Simulation summary

Compound; System; Theory; Result
solid compound Ga(C2H7N)H3 (C2H7N denotes the species with SMILES CNC); molecular solid, C2/c, 4 f.u. per primitive cell; rev-vdW-DF2; "density 1.479 g/cc; unique-axis cell parameter 6.316 Å; lowest optical phonon frequency at Γ 38 cm^-1"
polar orthorhombic (Pca21) HfO2 with Mg on 3.12% of the cation sites and compensating vacancies on 1.56% of the O sites; (111) film at +1% biaxial strain, one quasi-random Hf31MgO63 cell; r2SCAN+rVV10; "density 10.166 g/cc; effective polar phonon wavenumber 298 cm^-1"